compound & space group & case & theory & remark & result \\
\hline
AgHgS & Ima2, #46 & - & TPSSh & - & calculated band gap 1.6 eV \\
C2H12B2N2 & P2_1/c, #14 & - & PBEsol+D3(BJ) & doubtful: it includes the strain energy of another functional's geometry & energy of formation -0.3 eV/atom \\
FeCo5Ga2 & I4/mmm & +2% uniaxial strain along [100] & r²SCAN & - & density of states within about 0.2 eV of the Fermi level 0.543 states/eV per atom; spin polarisation near the Fermi level -42.29 %; largest spin moment on one atom 3.012 μB \\
NaCl3 & R-3m & - & PET-OMAD-S (machine-learned potential) & - & energy of formation -0.9 eV/atom \\
BeCdHgSe3 & P3m1 & - & GGA-PBEsol & - & energy of formation -0.4 eV/atom \\
Ga2AlN2P & Imm2, #44 & - & PET-MAD-S 1.6 (machine-learned potential) & - & volume 14 Å³/atom \\
YGaSnSi & P4/mmm, #123 & +2% biaxial strain in the (110) plane & GGA-PBEsol & - & density of states within about 0.2 eV of the Fermi level 0.416 states/eV per atom; energy relative to the unstrained cell 6.882 meV/atom; mean in-plane stress, positive in tension 2.722 GPa \\
C14H12N2S4 & P-1, #2 & - & r²SCAN & doubtful & mean electron mass 2.19 m_e \\
NbVPd6 & P-6m2, #187 & - & LDA & doubtful: it includes the strain energy of another functional's geometry & energy of formation -0.4 eV/atom \\
HfIrSi5 & P4/mmm & - & r2SCAN+D3(BJ)+SOC & - & density of states within about 0.2 eV of the Fermi level 0.488 states/eV per atom \\
Ti5Ir & P4/mmm, #123 & - & r2SCAN+D3(BJ)-ATM & - & density of states within about 0.2 eV of the Fermi level 1.129 states/eV per atom; energy relative to the C2/m structure 35.65 meV/atom \\
Hf2Pt2Co2ZnGa & P-4m2, #115 & - & vdW-DF2 & - & net moment 0.3 μB/atom \\
TiPt3 & Pmmn, #59 & on the lattice of TiNi3 & LDA & - & density of states within about 0.2 eV of the Fermi level 0.380 states/eV per atom \\
ZrNi2Cu3 & P6/mmm, #191 & - & r²SCAN & - & density 8.429 g/cm³; mean distance to the nearest neighbour 2.455 Å; lattice constant a 4.740 Å; lattice constant c 4.043 Å; mean distance from the Cu site to its 8 nearest neighbours 2.405 Å \\
Mg2SnS4 & I-42m, #121 & +3.6% biaxial strain in the (100) plane, other dimensions held & GGA-PBEsol & - & energy relative to the unstrained cell 11.65 meV/atom; mean in-plane stress, positive in tension 2.030 GPa \\
Sr2RuAlO6 & Fm-3m, #225 & +2% biaxial strain in the (001) plane, other dimensions held & BEEF-vdW & not the ground state & net moment 0.3 μB/atom \\
TiRhAgSn & F-43m, #216 & - & PBEsol+DMFT & - & largest lasting moment of a d shell in the paramagnet 0.147 μB; largest instantaneous moment of a d shell 1.631 μB; mass enhancement of the quasiparticles 1.193 \\
Ru2CoAl2 & I4/mmm & - & GGA-PBEsol & - & net moment 0.5 μB/atom \\
PbCdSnS3 & Imm2 & - & r²SCAN & - & density 6.167 g/cm³; mean distance to the nearest neighbour 2.761 Å; lattice constant a 4.029 Å; lattice constant b 5.836 Å; lattice constant c 12.24 Å; mean distance from the S site to its 6 nearest neighbours 2.889 Å \\
PtCu & Pmmn, #59 & - & r²SCAN & - & density of states within about 0.4 eV of the Fermi level 0.557 states/eV per atom \\
NiPt2Cu3 & Pmmm, #47 & - & GGA-PBEsol & - & bulk modulus 214 GPa \\
PdNiGe2 & P2_1/m, #11 & at 12 GPa & HSE & - & density of states within about 0.2 eV of the Fermi level 0.241 states/eV per atom \\
Ag2Sn2SiGeSe8 & C2, #5 & -3% biaxial strain in the (010) plane, other dimensions held & r²SCAN & - & density of states within about 0.4 eV of the Fermi level 0.358 states/eV per atom; energy relative to the unstrained cell 8.489 meV/atom; mean in-plane stress, positive in tension -1.652 GPa \\
C10H5ClS3 & P-1, #2 & - & RS-DDH & - & calculated smallest direct gap 2.665 eV \\